Simulation summary

[DFT (r2SCAN)] Zn₃Hg₃Cs₄Ge₂Se₁₂ in C2, #5, temperature: 100: max. principal κL (100 K, BTE, r2SCAN) = 0.71 W/m·K, directionally averaged lattice thermal conductivity κl at 100 K for a monoisotopic composition (Peierls–Boltzmann equation, r2SCAN) = 0.58 W/m·K, Γ_4ph/Γ_total of heat-carrying phonons at 100 K (r2SCAN, BTE) = 10.4 %, cutoff MFP giving half of the total lattice thermal conductivity at 100 K by the BTE with the r2SCAN meta-GGA = 90.9 nm, phononic thermal conductivity κph parallel to the crystallographic a axis at 100 K from the BTE at the r2SCAN level = 0.71 W/m·K, r2SCAN lattice thermal conductivity κL in the b direction at 100 K from the phonon Boltzmann equation = 0.59 W/m·K